Ag₃TaTe₂Se₂ in Cmm2, no. 35 / r2SCAN meta-GGA / density 6.01 g/cm³ / energy above competing phases 22 meV/atom / cohesive energy 3.65 eV/atom